Computed values

| Crystal | Space group | Case | Functional | Remark | Surface energy [J/m2] |
|---|---|---|---|---|---|
| K₂PtH₄ | I4/mmm, no. 139 | (100) face, 5.7 Å thin film | PET-OMat-S (machine-learned potential) | - | 0.2 |
| PtNiGeSi | Pmn2₁, no. 31 | (100) face, 10.7 Å thin film | PBEsol | - | 1.7 |
| MnCoPtNi | Pmm2, no. 25 | (110) face, 4.3 Å thin film | SevenNet-l3i5 (machine-learned potential) | - | 1.5 |
| InGaSb2 | P3m1 | (11-20) surface, 8.9 Å film | PBE+D3 | doubtful: it includes the strain energy of another functional's geometry | 0.5 |
| PtPdSi₂ | Pmc2₁, no. 26 | (010) face, 11.9 Å thin film | PBE | doubtful: it includes the strain energy of another functional's geometry | 2.0 |
| MoWSi₄ | Cmmm, no. 65 | (100) face, 9.0 Å thin film | PET-OMat-S (machine-learned potential) | - | 2.0 |
| GaAlSb₂ | Cm, no. 8 | (010) face, 5.6 Å thin film | PET-OMat-S (machine-learned potential) | - | 0.2 |
| Ti₃NbCN₃ | Cm, no. 8 | (010) face, 4.5 Å thin film | WC | doubtful: it includes the strain energy of another functional's geometry | 3.3 |